Relaxed structures from a DFT study of Li on Ga's site at the threading edge (a-type) dislocation in GaN (P63mc)

They can include metastable forms and reference structures, such as a clean host or a free molecule. Learned potentials proposed many of the starting structures, and made any amorphous part.

The defect in the dipole's cell (Ga339LiN340, net moment 2 μB), relaxed in r2SCAN:
680
Lattice="27.1075 0 -0.0001 1.6682 27.6389 -0.0003 0 0 10.3674" pbc="T T T"
Ga 16.113 0.294 -0.001
Ga 26.238 0.381 -0.001
Ga 12.714 0.484 0
Ga 2.539 0.555 -0.001
Ga 5.94 0.695 -0.001
Ga 9.311 0.669 0
Ga 7.632 3.456 -0.001
Ga 19.621 11.158 -0.001
Ga 10.703 17.378 -0.001
Ga 12.336 20.105 -0.001
Ga 9.193 20.175 -0.001
Ga 16.01 25.347 -0.001
Ga 12.619 25.536 -0.001
Ga 9.279 25.62 -0.001
Ga 21.168 19.266 0.102
N 18.024 8.426 1.947
N 21.158 8.38 1.947
N 24.297 8.429 1.946
N 14.928 8.563 1.946
N 27.405 8.572 1.944
N 3.32 8.797 1.935
N 11.91 8.778 1.938
N 6.136 9.194 1.887
N 9.094 9.176 1.89
N 19.626 11.173 1.939
N 22.693 11.171 1.938
N 16.586 11.306 1.94
N 25.74 11.302 1.939
N 1.627 11.532 1.937
N 13.596 11.527 1.939
N 4.562 11.828 1.922
N 10.666 11.817 1.924
N 7.618 11.943 1.918
N 21.159 13.917 1.928
N 18.146 14.032 1.932
N 24.177 14.018 1.93
N 15.175 14.282 1.939
N 27.151 14.274 1.937
N 3.021 14.522 1.934
N 12.202 14.521 1.935
N 6.072 14.659 1.932
N 9.158 14.659 1.933
N 19.679 16.717 1.915
N 22.642 16.696 1.912
N 16.752 17.03 1.938
N 25.57 17.007 1.935
N 1.456 17.24 1.938
N 13.761 17.252 1.94
N 4.514 17.383 1.939
N 7.614 17.433 1.94
N 10.71 17.389 1.941
N 21.17 19.498 1.907
N 23.897 19.737 1.925
N 18.425 19.765 1.931
N 26.888 19.944 1.935
N 15.428 19.972 1.939
N 2.881 20.085 1.943
N 12.336 20.106 1.945
N 6.032 20.165 1.946
N 9.193 20.173 1.946
N 19.48 0.172 1.965
N 22.843 0.209 1.967
N 16.114 0.264 1.969
N 26.238 0.347 1.963
N 2.538 0.521 1.964
N 12.715 0.454 1.967
N 9.312 0.647 1.971
N 5.94 0.672 1.97
N 17.837 2.919 1.962
N 21.154 2.89 1.961
N 14.493 3.038 1.964
N 24.487 2.951 1.961
N 0.752 3.086 1.962
N 11.092 3.238 1.969
N 4.169 3.274 1.967
N 7.632 3.447 1.982
N 19.527 5.625 1.956
N 22.787 5.632 1.955
N 16.262 5.698 1.958
N 26.07 5.717 1.957
N 2.288 5.878 1.961
N 12.958 5.851 1.963
N 9.555 6.124 1.974
N 5.704 6.151 1.972
N 17.54 22.543 1.971
N 24.746 22.504 1.968
N 14.174 22.749 1.96
N 28.13 22.698 1.956
N 4.333 22.833 1.955
N 7.613 22.893 1.955
N 10.884 22.865 1.957
N 19.432 25.12 1.978
N 22.847 25.092 1.977
N 16.005 25.319 1.966
N 26.282 25.25 1.964
N 2.577 25.427 1.96
N 12.618 25.511 1.964
N 5.944 25.565 1.961
N 9.278 25.598 1.963
N 21.132 22.304 2.304
Ga 19.489 2.019 2.59
Ga 16.144 2.11 2.592
Ga 22.829 2.052 2.591
Ga 26.199 2.183 2.592
Ga 12.757 2.298 2.594
Ga 2.495 2.359 2.594
Ga 5.925 2.531 2.597
Ga 9.333 2.507 2.598
Ga 21.157 4.729 2.59
Ga 17.878 4.758 2.591
Ga 24.446 4.787 2.59
Ga 0.662 4.918 2.591
Ga 14.576 4.876 2.592
Ga 4.055 5.109 2.595
Ga 11.201 5.076 2.597
Ga 7.641 5.311 2.635
Ga 16.429 7.534 2.593
Ga 19.577 7.462 2.592
Ga 22.742 7.468 2.591
Ga 25.899 7.551 2.592
Ga 1.902 7.697 2.592
Ga 13.33 7.676 2.594
Ga 4.912 7.908 2.591
Ga 10.318 7.887 2.593
Ga 21.159 10.209 2.591
Ga 18.068 10.258 2.592
Ga 24.254 10.261 2.591
Ga 15.02 10.402 2.592
Ga 27.31 10.409 2.591
Ga 3.198 10.635 2.587
Ga 12.029 10.621 2.588
Ga 6.115 10.983 2.586
Ga 9.114 10.97 2.587
Ga 19.623 12.992 2.589
Ga 22.694 12.99 2.588
Ga 16.59 13.137 2.589
Ga 25.735 13.131 2.588
Ga 1.61 13.374 2.587
Ga 13.613 13.372 2.588
Ga 4.581 13.639 2.589
Ga 10.645 13.632 2.589
Ga 7.615 13.742 2.589
Ga 21.156 15.716 2.583
Ga 18.13 15.849 2.584
Ga 24.192 15.832 2.583
Ga 15.185 16.127 2.588
Ga 27.141 16.115 2.586
Ga 3.024 16.349 2.589
Ga 12.197 16.351 2.59
Ga 6.075 16.479 2.589
Ga 9.152 16.479 2.59
Ga 19.719 18.521 2.564
Ga 22.605 18.495 2.561
Ga 25.468 18.847 2.586
Ga 16.851 18.874 2.589
Ga 1.374 19.075 2.587
Ga 13.84 19.09 2.589
Ga 4.476 19.213 2.588
Ga 10.747 19.22 2.589
Ga 7.614 19.262 2.589
Ga 19.16 21.503 2.593
Ga 23.124 21.463 2.595
Ga 15.788 21.788 2.579
Ga 26.507 21.754 2.577
Ga 2.715 21.912 2.584
Ga 12.496 21.936 2.586
Ga 5.987 21.997 2.587
Ga 9.24 22.006 2.588
Ga 21.135 24.237 2.59
Ga 24.605 24.337 2.582
Ga 17.672 24.381 2.583
Ga 28.025 24.527 2.586
Ga 14.269 24.585 2.587
Ga 4.288 24.668 2.588
Ga 7.616 24.731 2.589
Ga 10.929 24.704 2.589
Ga 19.451 26.98 2.588
Ga 22.834 26.951 2.588
Ga 26.235 27.088 2.59
Ga 16.048 27.162 2.591
Ga 2.536 27.261 2.591
Ga 5.933 27.408 2.591
Ga 9.289 27.447 2.592
Ga 12.648 27.357 2.592
Ga 7.609 8.453 2.716
N 21.158 4.747 4.548
N 17.88 4.776 4.549
N 24.445 4.808 4.548
N 0.657 4.943 4.549
N 16.436 7.532 4.538
N 19.579 7.465 4.539
N 22.741 7.472 4.538
N 25.892 7.552 4.536
N 1.884 7.689 4.531
N 13.347 7.665 4.534
N 4.878 7.884 4.52
N 10.35 7.863 4.523
N 7.607 8.161 4.509
N 18.063 10.248 4.533
N 21.159 10.204 4.533
N 24.259 10.252 4.532
N 15.013 10.384 4.533
N 27.318 10.393 4.531
N 3.207 10.617 4.527
N 12.019 10.6 4.529
N 6.129 10.941 4.504
N 9.098 10.926 4.506
N 19.615 12.979 4.526
N 22.7 12.977 4.525
N 16.574 13.116 4.528
N 25.751 13.112 4.526
N 13.597 13.349 4.531
N 1.626 13.353 4.529
N 4.596 13.616 4.521
N 10.629 13.607 4.523
N 7.615 13.721 4.518
N 21.155 15.698 4.512
N 18.111 15.823 4.517
N 24.209 15.807 4.514
N 15.175 16.105 4.531
N 27.15 16.095 4.529
N 3.034 16.331 4.53
N 12.187 16.331 4.531
N 6.08 16.464 4.529
N 9.147 16.464 4.529
N 22.636 18.444 4.472
N 19.685 18.471 4.476
N 25.462 18.828 4.524
N 16.857 18.854 4.529
N 1.372 19.06 4.535
N 13.842 19.073 4.537
N 4.477 19.206 4.537
N 10.747 19.211 4.538
N 7.614 19.257 4.537
N 26.506 21.757 4.549
N 2.713 21.92 4.547
N 12.498 21.94 4.549
N 5.987 22.006 4.546
N 9.241 22.013 4.547
N 19.489 2.044 4.556
N 16.142 2.138 4.557
N 22.831 2.079 4.554
N 26.201 2.216 4.553
N 12.753 2.33 4.56
N 2.497 2.393 4.557
N 9.329 2.532 4.568
N 5.927 2.556 4.567
N 14.58 4.896 4.552
N 4.051 5.137 4.559
N 11.203 5.103 4.561
N 7.637 5.325 4.594
N 19.174 21.52 4.581
N 23.114 21.48 4.577
N 15.79 21.788 4.552
N 21.132 24.209 4.59
N 17.661 24.412 4.556
N 24.613 24.37 4.554
N 14.264 24.608 4.554
N 28.028 24.556 4.551
N 4.291 24.691 4.551
N 7.618 24.75 4.552
N 10.927 24.722 4.553
N 19.449 27.004 4.56
N 22.832 26.974 4.56
N 26.24 27.124 4.555
N 16.041 27.196 4.558
N 2.541 27.297 4.554
N 5.936 27.437 4.557
N 12.642 27.385 4.559
N 9.288 27.47 4.559
Ga 19.48 0.193 5.187
Ga 22.84 0.234 5.184
Ga 16.115 0.29 5.185
Ga 26.238 0.381 5.183
Ga 12.714 0.484 5.184
Ga 2.539 0.554 5.183
Ga 5.94 0.694 5.183
Ga 9.312 0.668 5.184
Ga 17.839 2.936 5.182
Ga 21.154 2.908 5.182
Ga 24.485 2.973 5.181
Ga 0.75 3.115 5.181
Ga 14.495 3.06 5.182
Ga 4.168 3.306 5.181
Ga 11.092 3.266 5.181
Ga 7.632 3.456 5.183
Ga 19.529 5.632 5.18
Ga 22.786 5.64 5.179
Ga 16.268 5.704 5.179
Ga 26.064 5.727 5.177
Ga 2.28 5.888 5.172
Ga 12.967 5.857 5.174
Ga 9.554 6.143 5.171
Ga 5.706 6.175 5.169
Ga 18.025 8.416 5.182
Ga 21.158 8.374 5.181
Ga 24.297 8.422 5.181
Ga 14.932 8.546 5.182
Ga 27.401 8.558 5.181
Ga 3.311 8.775 5.179
Ga 11.919 8.755 5.181
Ga 6.165 9.139 5.159
Ga 9.062 9.119 5.161
Ga 19.621 11.158 5.183
Ga 22.697 11.157 5.182
Ga 16.576 11.285 5.182
Ga 25.75 11.283 5.181
Ga 1.637 11.51 5.178
Ga 13.586 11.504 5.18
Ga 4.581 11.801 5.175
Ga 10.646 11.789 5.176
Ga 7.617 11.919 5.174
Ga 21.158 13.895 5.182
Ga 18.129 14.007 5.182
Ga 24.192 13.994 5.181
Ga 15.158 14.259 5.18
Ga 27.167 14.252 5.178
Ga 3.038 14.501 5.18
Ga 12.184 14.499 5.181
Ga 6.079 14.645 5.179
Ga 9.15 14.644 5.18
Ga 19.662 16.676 5.181
Ga 22.659 16.657 5.179
Ga 16.741 17.013 5.18
Ga 25.58 16.992 5.178
Ga 1.465 17.224 5.182
Ga 13.752 17.234 5.183
Ga 4.519 17.374 5.182
Ga 7.614 17.426 5.182
Ga 10.705 17.378 5.183
Ga 23.873 19.728 5.173
Ga 18.447 19.754 5.18
Ga 26.876 19.94 5.181
Ga 15.439 19.965 5.184
Ga 2.876 20.086 5.182
Ga 12.341 20.104 5.183
Ga 6.03 20.169 5.182
Ga 9.195 20.175 5.183
Ga 24.74 22.535 5.184
Ga 17.539 22.575 5.189
Ga 28.122 22.722 5.18
Ga 14.181 22.768 5.182
Ga 4.331 22.853 5.181
Ga 7.614 22.909 5.181
Ga 10.888 22.88 5.182
Ga 19.417 25.147 5.197
Ga 22.857 25.115 5.197
Ga 16.003 25.35 5.186
Ga 26.281 25.284 5.185
Ga 2.576 25.459 5.183
Ga 12.619 25.535 5.183
Ga 5.945 25.589 5.182
Ga 9.279 25.619 5.183
Ga 21.169 19.2 5.303
Ga 21.1 22.358 5.282
N 22.843 0.208 7.148
N 26.24 0.348 7.146
N 2.539 0.521 7.147
N 17.838 2.918 7.146
N 21.154 2.889 7.145
N 14.493 3.038 7.147
N 24.487 2.951 7.144
N 0.753 3.086 7.145
N 19.527 5.625 7.14
N 22.787 5.631 7.139
N 16.262 5.698 7.142
N 26.07 5.717 7.14
N 2.288 5.878 7.145
N 12.958 5.851 7.147
N 18.024 8.426 7.131
N 21.158 8.38 7.13
N 24.297 8.429 7.13
N 14.928 8.563 7.13
N 27.405 8.572 7.128
N 3.32 8.797 7.119
N 11.91 8.778 7.122
N 6.136 9.194 7.071
N 9.094 9.176 7.074
N 19.626 11.173 7.122
N 22.693 11.171 7.122
N 16.586 11.305 7.124
N 25.74 11.302 7.122
N 1.627 11.532 7.121
N 13.596 11.527 7.123
N 4.562 11.828 7.106
N 10.666 11.817 7.108
N 7.618 11.942 7.102
N 21.159 13.917 7.111
N 18.145 14.031 7.116
N 24.178 14.017 7.114
N 15.175 14.282 7.122
N 27.151 14.273 7.12
N 3.021 14.521 7.118
N 12.201 14.521 7.119
N 6.072 14.659 7.116
N 9.158 14.659 7.116
N 19.676 16.717 7.1
N 22.645 16.696 7.097
N 16.751 17.029 7.119
N 25.571 17.006 7.116
N 1.456 17.239 7.122
N 13.761 17.252 7.124
N 4.514 17.383 7.123
N 7.614 17.433 7.124
N 10.71 17.389 7.124
N 21.17 19.473 7.096
N 23.9 19.731 7.096
N 18.422 19.761 7.103
N 26.891 19.944 7.121
N 15.425 19.972 7.125
N 2.882 20.085 7.126
N 12.334 20.106 7.129
N 6.032 20.165 7.129
N 9.193 20.173 7.13
N 17.521 22.549 7.143
N 24.764 22.51 7.14
N 14.17 22.749 7.14
N 28.134 22.699 7.137
N 4.335 22.834 7.137
N 7.613 22.893 7.139
N 10.883 22.865 7.139
N 26.288 25.252 7.148
N 2.579 25.428 7.143
N 12.616 25.512 7.147
N 5.944 25.565 7.145
N 9.278 25.599 7.147
N 19.48 0.168 7.153
N 16.113 0.265 7.15
N 12.714 0.455 7.151
N 9.311 0.648 7.154
N 5.94 0.672 7.153
N 11.091 3.238 7.152
N 4.169 3.274 7.151
N 7.632 3.448 7.165
N 9.555 6.124 7.158
N 5.704 6.151 7.156
N 21.114 22.328 7.23
N 19.414 25.121 7.155
N 22.862 25.089 7.155
N 15.998 25.321 7.15
Ga 19.489 2.017 7.777
Ga 16.144 2.11 7.777
Ga 22.829 2.052 7.776
Ga 26.199 2.183 7.776
Ga 12.757 2.299 7.779
Ga 2.495 2.359 7.778
Ga 5.925 2.531 7.781
Ga 9.333 2.507 7.782
Ga 21.157 4.729 7.775
Ga 17.878 4.758 7.775
Ga 24.446 4.787 7.774
Ga 0.662 4.919 7.774
Ga 14.576 4.876 7.775
Ga 4.055 5.109 7.779
Ga 11.201 5.076 7.78
Ga 7.641 5.311 7.818
Ga 16.429 7.534 7.776
Ga 19.577 7.462 7.776
Ga 22.742 7.468 7.775
Ga 25.899 7.551 7.775
Ga 1.902 7.697 7.776
Ga 13.33 7.676 7.777
Ga 4.912 7.908 7.775
Ga 10.318 7.888 7.777
Ga 21.159 10.209 7.775
Ga 18.068 10.258 7.776
Ga 24.254 10.261 7.775
Ga 15.02 10.402 7.775
Ga 27.31 10.409 7.774
Ga 3.198 10.635 7.77
Ga 12.029 10.621 7.772
Ga 6.115 10.983 7.77
Ga 9.114 10.97 7.771
Ga 19.623 12.992 7.773
Ga 22.694 12.99 7.772
Ga 16.589 13.137 7.773
Ga 25.736 13.131 7.772
Ga 1.61 13.374 7.77
Ga 13.613 13.372 7.771
Ga 4.581 13.639 7.772
Ga 10.645 13.632 7.773
Ga 7.615 13.742 7.772
Ga 21.156 15.718 7.768
Ga 18.128 15.848 7.77
Ga 24.193 15.831 7.768
Ga 15.184 16.126 7.771
Ga 27.142 16.114 7.77
Ga 3.025 16.349 7.773
Ga 12.197 16.351 7.774
Ga 6.076 16.479 7.773
Ga 9.151 16.479 7.774
Ga 19.711 18.521 7.762
Ga 22.611 18.494 7.76
Ga 25.472 18.845 7.77
Ga 16.848 18.872 7.774
Ga 1.376 19.075 7.772
Ga 13.838 19.09 7.774
Ga 4.477 19.213 7.772
Ga 10.746 19.22 7.773
Ga 7.614 19.262 7.772
Ga 19.134 21.506 7.802
Ga 23.161 21.463 7.798
Ga 15.779 21.789 7.773
Ga 26.517 21.754 7.77
Ga 2.717 21.912 7.768
Ga 12.493 21.936 7.77
Ga 5.988 21.997 7.77
Ga 9.239 22.006 7.771
Ga 21.132 24.213 7.823
Ga 24.611 24.339 7.78
Ga 17.664 24.383 7.781
Ga 28.028 24.527 7.772
Ga 14.266 24.585 7.774
Ga 4.289 24.668 7.772
Ga 7.616 24.731 7.773
Ga 10.928 24.704 7.773
Ga 22.835 26.945 7.784
Ga 19.448 26.975 7.785
Ga 26.236 27.089 7.775
Ga 16.047 27.164 7.777
Ga 2.537 27.262 7.775
Ga 5.933 27.409 7.775
Ga 9.289 27.447 7.776
Ga 12.647 27.358 7.776
Ga 7.609 8.453 7.9
N 19.489 2.05 9.74
N 16.137 2.145 9.741
N 22.836 2.088 9.738
N 26.203 2.218 9.737
N 12.752 2.331 9.744
N 2.498 2.394 9.741
N 21.159 4.749 9.732
N 17.88 4.778 9.733
N 24.447 4.811 9.731
N 0.657 4.944 9.733
N 14.579 4.899 9.735
N 4.051 5.137 9.742
N 11.203 5.103 9.745
N 16.436 7.533 9.722
N 19.579 7.465 9.723
N 22.741 7.473 9.722
N 25.893 7.553 9.72
N 1.884 7.689 9.714
N 13.346 7.666 9.717
N 4.879 7.884 9.704
N 10.349 7.862 9.707
N 7.607 8.16 9.693
N 18.063 10.248 9.717
N 21.159 10.204 9.716
N 24.259 10.253 9.716
N 15.013 10.384 9.717
N 27.318 10.393 9.715
N 3.208 10.616 9.71
N 12.018 10.6 9.713
N 6.129 10.941 9.688
N 9.098 10.925 9.69
N 19.616 12.979 9.709
N 22.7 12.978 9.709
N 16.574 13.116 9.712
N 25.751 13.112 9.71
N 1.628 13.35 9.712
N 13.595 13.346 9.714
N 4.597 13.615 9.705
N 10.628 13.606 9.707
N 7.615 13.72 9.702
N 21.155 15.698 9.695
N 18.113 15.825 9.702
N 24.207 15.809 9.699
N 15.169 16.096 9.714
N 27.156 16.086 9.712
N 3.037 16.329 9.713
N 12.185 16.329 9.715
N 6.08 16.464 9.712
N 9.147 16.463 9.713
N 19.686 18.48 9.671
N 22.633 18.453 9.667
N 16.832 18.829 9.711
N 25.486 18.804 9.706
N 1.381 19.057 9.718
N 13.832 19.07 9.721
N 4.48 19.205 9.72
N 10.743 19.21 9.722
N 7.614 19.256 9.721
N 23.268 21.423 9.725
N 19.016 21.461 9.731
N 15.755 21.791 9.739
N 26.539 21.759 9.736
N 2.723 21.921 9.731
N 12.487 21.941 9.732
N 5.989 22.006 9.73
N 9.238 22.013 9.73
N 21.133 24.342 9.746
N 17.662 24.413 9.749
N 24.612 24.372 9.746
N 14.261 24.611 9.74
N 28.031 24.558 9.736
N 4.292 24.693 9.735
N 10.926 24.723 9.737
N 7.617 24.75 9.736
N 19.432 27.028 9.75
N 22.85 26.999 9.748
N 26.243 27.127 9.739
N 16.038 27.198 9.743
N 2.542 27.298 9.738
N 5.936 27.438 9.741
N 12.641 27.387 9.743
N 9.287 27.471 9.742
N 9.328 2.532 9.752
N 5.927 2.556 9.751
N 7.637 5.325 9.777
Li 21.121 22.337 10.025
Ga 6.165 9.139 10.343
Ga 9.062 9.119 10.345
Ga 23.908 19.724 10.347
Ga 19.48 0.192 10.36
Ga 22.843 0.239 10.366
Ga 17.837 2.937 10.364
Ga 21.155 2.909 10.364
Ga 24.487 2.976 10.364
Ga 0.751 3.115 10.364
Ga 14.493 3.063 10.365
Ga 4.169 3.306 10.364
Ga 11.091 3.267 10.365
Ga 19.529 5.632 10.363
Ga 22.787 5.641 10.363
Ga 16.267 5.704 10.362
Ga 26.065 5.728 10.361
Ga 2.28 5.888 10.356
Ga 12.966 5.858 10.358
Ga 9.553 6.143 10.354
Ga 5.706 6.175 10.353
Ga 18.025 8.416 10.366
Ga 21.158 8.374 10.365
Ga 24.297 8.422 10.365
Ga 14.932 8.546 10.366
Ga 27.401 8.558 10.364
Ga 3.312 8.774 10.363
Ga 11.918 8.755 10.365
Ga 22.697 11.157 10.366
Ga 16.576 11.285 10.366
Ga 25.75 11.283 10.365
Ga 1.638 11.509 10.362
Ga 13.585 11.502 10.364
Ga 4.581 11.8 10.359
Ga 10.646 11.788 10.359
Ga 7.617 11.918 10.357
Ga 21.158 13.897 10.365
Ga 18.131 14.008 10.366
Ga 24.191 13.996 10.365
Ga 27.17 14.248 10.362
Ga 15.156 14.255 10.364
Ga 3.039 14.5 10.363
Ga 12.183 14.498 10.364
Ga 6.079 14.645 10.363
Ga 9.15 14.644 10.364
Ga 19.666 16.685 10.362
Ga 22.654 16.666 10.361
Ga 16.733 17.003 10.364
Ga 25.588 16.982 10.362
Ga 1.467 17.222 10.364
Ga 13.75 17.232 10.366
Ga 4.52 17.373 10.366
Ga 7.613 17.426 10.366
Ga 18.411 19.754 10.351
Ga 26.885 19.939 10.361
Ga 15.429 19.964 10.363
Ga 2.88 20.087 10.365
Ga 6.032 20.169 10.366
Ga 24.744 22.52 10.356
Ga 17.539 22.557 10.357
Ga 28.132 22.723 10.363
Ga 14.17 22.768 10.365
Ga 4.334 22.854 10.365
Ga 7.614 22.909 10.365
Ga 10.883 22.881 10.366
Ga 19.466 25.139 10.359
Ga 22.811 25.112 10.358
Ga 26.274 25.283 10.366
Ga 2.576 25.461 10.366
Ga 5.945 25.59 10.366
